{"formula": "ordered CdS0.25Se0.75", "sg": "Pmmm", "xc": "r2SCAN meta-GGA", "remark": "without LO-TO splitting", "highest zone-center phonon frequency [cm⁻¹]": 210}